DFT results

Calculations on B3P2As in I-4m2 (+0.5% uniaxial strain along [100]) with r2SCAN (remark: without LO-TO splitting) yield a highest phonon wavenumber at q = 0 (without LO–TO splitting) of 790 cm⁻¹. Calculations on NaBO2 in P21/c with SevenNet-0 (machine-learned potential) (remark: without LO-TO splitting) yield a highest phonon wavenumber at q = 0 (without LO–TO splitting) of 1416 cm⁻¹.